DFT results

formula & symmetry & case & theory & remark & result \\
\hline
Co$_{2}$Cu$_{2}$AlGaAs$_{2}$ & Pm & 1/1 superlattice & PBE & - & density of states N(E) averaged over approximately E$_{F}$ ± 0.4 eV 0.449 states/eV per atom \\
intermetallic Fe$_{6}$NiPt & P4/mmm & 2/2 superlattice & WC & - & density of states N(E) averaged over approximately E$_{F}$ ± 0.4 eV 1.056 states/eV per atom; spin polarisation near the Fermi level -41.33 %; largest local spin magnetic moment μ$_{spin}$ 2.751 μB \\
Ti$_{2}$Cr$_{2}$CN$_{3}$ & Cmm2 & 2/2 superlattice & PBEsol & - & density of states N(E) averaged over approximately E$_{F}$ ± 0.4 eV 0.518 states/eV per atom; spin polarisation near the Fermi level 23.00 %; largest local spin magnetic moment μ$_{spin}$ 2.049 μB \\
molybdenum tungsten nitride MoWN$_{2}$ & P$\bar{3}$m1 & 1/1 superlattice & PW91 & - & density of states N(E) averaged over approximately E$_{F}$ ± 0.4 eV 0.465 states/eV per atom \\
HfZnCd & Pma2 & 2 + 2 superlattice & PBEsol & doubtful: the average over energy may be far from the value at the Fermi level itself, and can even change the other way & density of states N(E) averaged over approximately E$_{F}$ ± 0.4 eV 0.915 states/eV per atom \\
Y$_{2}$Al$_{2}$SiGe & Amm2 & 1/1 superlattice & PW91 & - & density of states N(E) averaged over approximately E$_{F}$ ± 0.4 eV 0.301 states/eV per atom \\
MnFeNi2Ge2 & P-3m1 & 1 + 1 superlattice & optB86b-vdW & - & density of states N(E) averaged over approximately E$_{F}$ ± 0.4 eV 0.792 states/eV per atom; spin polarisation near the Fermi level -32.24 %; largest local spin magnetic moment μ$_{spin}$ 2.950 μB \\
InAlSbAs & P3m1 & 2/2 superlattice & PBEsol+D3 & - & density of states N(E) averaged over approximately E$_{F}$ ± 0.4 eV 0.045 states/eV per atom \\
intermetallic Sc$_{2}$Ta$_{2}$AuAg & Cm & - & PBEsol & - & density of states N(E) averaged over approximately E$_{F}$ ± 0.4 eV 0.687 states/eV per atom \\
TiPdPtNiSi4 & Pm & 1 + 1 superlattice & PBEsol & doubtful: the average over energy may be far from the value at the Fermi level itself, and can even change the other way & density of states N(E) averaged over approximately E$_{F}$ ± 0.4 eV 0.544 states/eV per atom \\
intermetallic W$_{3}$Mo & P2/m & - & PW91 & - & density of states N(E) averaged over approximately E$_{F}$ ± 0.4 eV 0.526 states/eV per atom \\
gold (Au) & I4/mmm & - & PBE & - & density of states N(E) averaged over approximately E$_{F}$ ± 0.4 eV 0.290 states/eV per atom \\
AlInB$_{2}$Sb$_{4}$ & P$\bar{4}$m2 & 1/1 superlattice & PBE & - & density of states N(E) averaged over approximately E$_{F}$ ± 0.4 eV 0.140 states/eV per atom \\
AlCNi3 & Pm-3m & - & LDA & - & density of states N(E) averaged over approximately E$_{F}$ ± 0.4 eV 0.455 states/eV per atom \\
MoReS$_{2}$Se$_{2}$ & Cm & - & LDA & - & density of states N(E) averaged over approximately E$_{F}$ ± 0.4 eV 0.395 states/eV per atom \\
TaTiRu$_{2}$Rh$_{2}$Co$_{2}$ & Pmmm & 1/1 superlattice & LDA & - & density of states N(E) averaged over approximately E$_{F}$ ± 0.4 eV 1.051 states/eV per atom \\
barium strontium bismuth antimonide Ba$_{3}$SrBiSb & Pmmm & 2/2 superlattice & r2SCAN & - & density of states N(E) averaged over approximately E$_{F}$ ± 0.4 eV 0.447 states/eV per atom \\
hafnium tin hydride HfSnH$_{4}$ & R$\bar{3}$m & - & r²SCAN+SOC & - & density of states N(E) averaged over approximately E$_{F}$ ± 0.4 eV 0.225 states/eV per atom \\
vanadium tin sulfide VSnS$_{4}$ & P$\bar{3}$m1 & - & r²SCAN+rVV10 & - & density of states N(E) averaged over approximately E$_{F}$ ± 0.4 eV 0.377 states/eV per atom; spin polarisation near the Fermi level 85.30 %; largest local spin magnetic moment μ$_{spin}$ 1.285 μB \\
HfZrTi$_{2}$Si$_{2}$Ge$_{2}$ & Pm & 1/1 superlattice & r2SCAN & - & density of states N(E) averaged over approximately E$_{F}$ ± 0.4 eV 0.343 states/eV per atom \\
InBSb2 & P-4m2 & - & RPBE & - & density of states N(E) averaged over approximately E$_{F}$ ± 0.4 eV 0.154 states/eV per atom \\
barium titanium ruthenium oxide Ba$_{2}$TiRuO$_{6}$ & P4/mmm & - & TPSS & - & density of states N(E) averaged over approximately E$_{F}$ ± 0.4 eV 0.251 states/eV per atom; spin polarisation near the Fermi level -15.92 %; largest local spin magnetic moment μ$_{spin}$ 1.243 μB \\
Ti2PI & P-6m2 & - & PW91 & - & density of states N(E) averaged over approximately E$_{F}$ ± 0.4 eV 0.686 states/eV per atom \\
metallic silver (Ag) & C2/m & - & r2SCAN & - & density of states N(E) averaged over approximately E$_{F}$ ± 0.4 eV 0.260 states/eV per atom \\
Co2NiPdSi3Ge & Pm & 1 + 1 superlattice & WC & - & density of states N(E) averaged over approximately E$_{F}$ ± 0.4 eV 0.391 states/eV per atom \\
yttrium hafnium titanium carbide Y$_{2}$HfTiC$_{8}$ & Pmmm & 2/2 superlattice & PBEsol & - & density of states N(E) averaged over approximately E$_{F}$ ± 0.4 eV 0.234 states/eV per atom \\
vanadium gallium phosphide V$_{2}$GaP & P6$_{3}$/mmc & - & LDA & - & density of states N(E) averaged over approximately E$_{F}$ ± 0.4 eV 0.645 states/eV per atom \\
TiMoSiGe & P3m1 & 3/3 superlattice & r2SCAN & - & density of states N(E) averaged over approximately E$_{F}$ ± 0.4 eV 0.544 states/eV per atom \\
intermetallic Ni$_{2}$Cu$_{2}$AlIn & P3m1 & 1/1 superlattice & r2SCAN & - & density of states N(E) averaged over approximately E$_{F}$ ± 0.4 eV 0.576 states/eV per atom \\
intermetallic AgPb & P4/nmm & 2/2 superlattice & PBEsol & - & density of states N(E) averaged over approximately E$_{F}$ ± 0.4 eV 0.440 states/eV per atom; G$_{VRH}$ 13.46 GPa; Young's modulus E in the Hill approximation 37.53 GPa; isotropically averaged Drude plasma energy 7.144 eV; ω$_{p}$ (basal plane) 7.412 eV; Drude ħω_p (c-axis component) 6.576 eV \\
intermetallic Ti$_{2}$TaVMo$_{2}$ & Imm2 & 1/1 superlattice & PBE & - & density of states N(E) averaged over approximately E$_{F}$ ± 0.4 eV 0.876 states/eV per atom \\
intermetallic Fe$_{4}$PdPtNi$_{2}$ & P4/mmm & 1/1 superlattice & LAK & - & density of states N(E) averaged over approximately E$_{F}$ ± 0.4 eV 0.553 states/eV per atom; spin polarisation near the Fermi level -55.83 %; largest local spin magnetic moment μ$_{spin}$ 3.098 μB \\